Calculated properties

| Compound | Space group | Theory | Remark | Theoretical E_gap [eV] |
|---|---|---|---|---|
| Y2GeTe4 | C222, no. 21 | r2SCAN+rVV10 | - | 0.9 |
| LiErO2 | I41/amd | HSE06 | 4f levels left out | 5.8 |